Computed values

CoFe3N4 in Pmm2 / MACE-MPA-0 (machine-learned potential) / energy relative to the Pc order -3.559 meV/atom